Simulation summary

Formula; Space group; Case; Functional; Remark; Result
wurtzite aluminium nitride; -; complex formed by C on the N site and Be on the Al site, charge -1, spin 1/2, about C3v symmetry, nucleus: N with 1 Be at 1.77 Å and 3 Al at 1.88 to 1.89 Å, 3.09 Å from the atom with the most spin, mean of 3 alike; HSE06; -; "¹⁴N isotropic hyperfine coupling constant 5.92 MHz; dipolar hyperfine coupling T of ¹⁴N (A∥ = A_iso + 2T) 1.72 MHz; quadrupolar coupling constant C_Q for nitrogen-14 -0.26 MHz; asymmetry parameter of the electric-field-gradient (EFG) tensor 0.40; local spin population from Voronoi analysis 0.031 electrons; N_s↑ − N_s↓ in the atom's PAW sphere 0.002 electrons"
β-trisilicon tetranitride; P63/m; complex formed by Ti on the Si site and a Si-on-N antisite defect, charge +2, spin 3/2, on the N site with 3 Si at a mean 1.74 Å, about Cs symmetry, nucleus: N with 3 Si at 1.74 to 1.76 Å and 1 Ti at 2.75 Å, 2.75 Å from the atom with the most spin, mean of 2 alike; r²SCAN on HSE06 geometries; "the ground state is unsure; in a test radical the isotropic part was over 25% off the all-electron value"; "¹⁴N isotropic hyperfine coupling constant 5.94 MHz; dipolar hyperfine coupling T of ¹⁴N (A∥ = A_iso + 2T) 0.67 MHz"
wurtzite GaN; P63mc; Mn on Ga's site next to a vacancy of Ga, charge 0, spin 5/2, about Cs symmetry, nucleus: N with 3 Ga at 1.92 to 1.93 Å, 3.86 Å from the atom with the most spin, mean of 2 alike; HSE06; may be spin-contaminated; "¹⁴N isotropic hyperfine coupling constant 7.31 MHz; dipolar hyperfine coupling T of ¹⁴N (A∥ = A_iso + 2T) 7.60 MHz; quadrupolar coupling constant C_Q for nitrogen-14 4.18 MHz; asymmetry parameter of the electric-field-gradient (EFG) tensor 0.05; local spin population from Voronoi analysis 0.841 electrons; N_s↑ − N_s↓ in the atom's PAW sphere 0.023 electrons"
zincblende boron nitride; -; complex formed by Mg on the B site and Mg on the B site, charge 0, spin 1, about C2v symmetry, nucleus: N with 4 B at 1.54 to 1.58 Å, 2.38 Å from the atom with the most spin, mean of 4 alike; r²SCAN on HSE06 geometries; "probably depends on the cell's size; in a test radical the isotropic part was over 25% off the all-electron value"; "¹⁴N isotropic hyperfine coupling constant 2.02 MHz; dipolar hyperfine coupling T of ¹⁴N (A∥ = A_iso + 2T) 1.19 MHz"